Task: estimate the PBEsol result for MgCdS2 in R3m (+1% uniaxial strain along [0001]) (remark: without LO-TO splitting).
Answer: highest phonon wavenumber at q = 0 (without LO–TO splitting) 331 1/cm

Task: estimate the PBEsol result for Cu$_{3}$SnTe$_{4}$ in I$\bar{4}$2m, tetragonal.
Answer: formation energy from the elements -0.1 eV atom⁻¹

Q: What does HISS give for MgTiCuZn in F$\bar{4}$3m, cubic?
A: The min. optical phonon freq. at Γ (imag. as negative) is 129.5 1/cm.

Task: estimate the optB86b-vdW result for HfTa2Ti3N6 in P-6m2.
Answer: formation energy from the elements -1.7 eV atom⁻¹

Q: What does MACE-MPA-0 (machine-learned potential) give for Hf$_{2}$OSe in R3m, rhombohedral (remark: without LO-TO splitting)?
A: The highest phonon wavenumber at q = 0 (without LO–TO splitting) is 281 1/cm.

Task: estimate the PBEsol result for TaNbTi$_{2}$C$_{3}$ in R3m, rhombohedral.
Answer: cell volume per atom 12 Å³/atom

Q: What does PBEsol give for SrClBr in R$\bar{3}$m, rhombohedral ((11$\bar{2}$0) plane strained biaxially by +0.5%) (remark: without LO-TO splitting)?
A: The highest phonon wavenumber at q = 0 (without LO–TO splitting) is 172 1/cm.

Task: estimate the r2SCAN+SOC result for RbLi2AsBr6 in R-3, no. 148.
Answer: m$_{h}$* (harmonic average over directions) 2.657 m₀

Task: estimate the rMS-RPBEl result for V$_{2}$MoP$_{3}$ in R32, rhombohedral.
Answer: formation energy from the elements -0.7 eV atom⁻¹

Task: estimate the r2SCAN+SOC result for K$_{5}$AuBr$_{4}$ in C2/m, monoclinic (remark: doubtful: it includes the strain energy of another functional's geometry).
Answer: formation energy from the elements -1.7 eV atom⁻¹

Task: estimate the WC result for ScMo$_{5}$ in C2/m, monoclinic ((001) plane strained biaxially by -1.5%).
Answer: cell volume per atom 16 Å³/atom

Task: estimate the MACE-MPA-0+D3(BJ) (machine-learned potential) result for AgBa$_{2}$ReO$_{6}$ in Fm$\bar{3}$m, cubic.
Answer: incompressibility 100 GPa

Task: estimate the PBEsol result for Pb3CdS2Se2 in R3m (+1.2% shear strain between [11-20] and [1-100]) (remark: without LO-TO splitting).
Answer: highest phonon wavenumber at q = 0 (without LO–TO splitting) 229 1/cm

Task: estimate the r2SCAN result for ScPtPdIn in F$\bar{4}$3m, cubic ((111) plane strained biaxially by -2.4%).
Answer: cell length a 6.481 Å, crystal density 11.27 g/cc, mean nearest-neighbour (NN) spacing 2.774 Å, d$_{min}$(Pd–first shell) 2.771 Å, largest Pd–ligand distance in the first coordination shell 2.911 Å and strain perpendicular to the (111) plane 2.255 %

Task: estimate the HSE06 result for MgCdZn$_{2}$S$_{4}$ in P$\bar{4}$2m, tetragonal ((001) plane strained biaxially by -1%).
Answer: cell length a 5.520 Å, c-axis lattice parameter 5.715 Å, crystal density 3.774 g/cc, mean nearest-neighbour (NN) spacing 2.391 Å, d$_{min}$(Cd–first shell) 2.519 Å and largest Cd–ligand distance in the first coordination shell 2.519 Å

Task: estimate the HSE06 result for Mg$_{4}$GaSn in P4/mmm, tetragonal.
Answer: theoretical energy gap 0.0 eV

Task: estimate the PET-MAD-S 1.6 (machine-learned potential) result for RbAlIn2I6 in R3.
Answer: min. optical phonon freq. at Γ (imag. as negative) 24.29 1/cm

Q: What does N12 give for MgHgS$_{2}$ in R$\bar{3}$m, rhombohedral?
A: The m$_{h}$* (harmonic average over directions) is 1.026 m₀, the C$_{11}$ is 56.88 GPa, the C$_{12}$ is 23.95 GPa, the C$_{13}$ is 30.68 GPa and the C$_{33}$ is 199.9 GPa.

Q: What does r2SCAN+D3(BJ) give for Pd$_{2}$SeS$_{3}$ in P$\bar{3}$m1, trigonal?
A: The cell volume per atom is 18 Å³/atom.

Q: What does r2SCAN+SOC give for CdHgSTe in Pmm2, orthorhombic?
A: The cell volume per atom is 30 Å³/atom.

Q: What does r2SCAN+D3(BJ)-ATM give for Lu$_{2}$AgP$_{2}$O in C2/m, monoclinic?
A: The formation energy from the elements is -1.8 eV atom⁻¹.

Task: estimate the LDA result for RbAu$_{3}$Si in R3m, rhombohedral.
Answer: theoretical energy gap 0.0 eV

Q: What does PBEsol give for ScZrPd$_{6}$ in P4/mmm, tetragonal?
A: The formation energy from the elements is -0.9 eV atom⁻¹.

Task: estimate the optB86b-vdW result for Pb3CdSnTe5 in R3m (remark: doubtful: it includes the strain energy of another functional's geometry).
Answer: formation energy from the elements -0.3 eV atom⁻¹

Task: estimate the HISS+SOC result for Cd2GeO4 in C2/m.
Answer: theoretical energy gap 3.0 eV
In experiments on Cd2GeO4 (amorphous), the optical gap is 3.4 eV.

Task: estimate the HSE12 result for Ni2Au in I4/mmm (remark: doubtful: it relaxed to a cell whose proportions differ from the given one's by over 8%).
Answer: theoretical energy gap 0.0 eV

Q: What does optPBE-vdW give for Sr2YAuO6 in Fm-3m?
A: The cell volume per atom is 15 Å³/atom.

Task: estimate the r2SCAN result for Ta$_{3}$AlC$_{2}$ MAX phase (+1% [0001] uniaxial strain).
Answer: min. optical phonon freq. at Γ (imag. as negative) 48.85 1/cm

Task: estimate the vdW-DF result for MoW$_{2}$Ru$_{3}$Ni$_{6}$ in C2/m, monoclinic (remark: doubtful: it includes the strain energy of another functional's geometry).
Answer: energy relative to the composition-weighted average of WRuNi$_{2}$ and MoRuNi$_{2}$ in their P4/mmm forms -0.525 meV atom⁻¹

Q: What does AM05 give for InBiO4 in C2/c?
A: The mean density of states in a window of roughly ±0.4 eV centred on E$_{F}$ is 0.421 states/eV per atom.

Q: What does r2SCAN give for Al$_{6}$PAs$_{5}$ in P$\bar{4}$m2, tetragonal (at 1 gigapascals)?
A: The theoretical minimum direct band gap is 1.760 eV.

Q: What does SevenNet-l3i5 (machine-learned potential) give for Pd4AgAu3 in R-3m?
A: The incompressibility is 148 GPa.